crystal	space group	functional	magnetic moment [μB/atom]
trigonal Ag$_2$BaS$_2$	P$\bar{3}$m1	DFT (r2SCAN)	0.00
rhombohedral Ca$_2$S$_8$Zr$_3$	R$\bar{3}$m	DFT (r2SCAN)	0.00
monoclinic F$_4$K$_2$Pt	C2/m	r²SCAN+rVV10	0.00
orthorhombic Ni$_8$PPa$_2$	Amm2	DFT (r2SCAN)	0.00